Q: What does HSE06 hybrid DFT give for a (110) slab of Y$_3$PdAg$_2$ (P4/mmm) (d$_{slab}$ = 10.0 Å)?
A: The computed band-gap energy is 0.00 eV.

Task: estimate the GW (G₀W₀@HSE06) result for SrVSbO$_6$ (Cm).
Answer: computed band-gap energy 4.39 eV

Task: estimate the r2SCAN meta-GGA result for a (100) slab of YPt$_3$As (I4mm) (d$_{slab}$ = 4.0 Å).
Answer: computed band-gap energy 0.00 eV

Q: What does rev-vdW-DF2 give for a (001) slab of Ti$_2$NbSi$_6$ (C222) (d$_{slab}$ = 6.6 Å)?
A: The computed band-gap energy is 0.00 eV.

Q: What does HSE06 hybrid DFT give for Cs$_3$RbSe$_{12}$ (P1)?
A: The computed band-gap energy is 1.98 eV.

Q: What does HSE06 hybrid DFT give for Ti3MoIr (Cmcm)?
A: The computed band-gap energy is 0.00 eV.

Q: What does HSE06 hybrid DFT give for the (11-20) surface of TlCrOsO6 (P312) (5.1 Å film)?
A: The computed band-gap energy is 3.02 eV.

Q: What does r²SCAN+D3(BJ) give for Ta$_3$Te$_5$Se (Cm)?
A: The computed band-gap energy is 0.00 eV.

Q: What does HSE06 hybrid DFT give for the (110) surface of B2PAs (I-42d) (11.5 Å film)?
A: The computed band-gap energy is 0.94 eV.

Task: estimate the HISS+SOC result for a (11$\bar{2}$0) slab of Al$_2$BPAs$_2$ (P3m1) (d$_{slab}$ = 3.7 Å).
Answer: computed band-gap energy 1.45 eV

Q: What does HSE06+D3 give for AuBO2 (C2/c)?
A: The computed band-gap energy is 3.10 eV.

Q: What does DFT-LDA give for AlB$_2$SbAs$_2$ (Cm)?
A: The computed band-gap energy is 0.00 eV.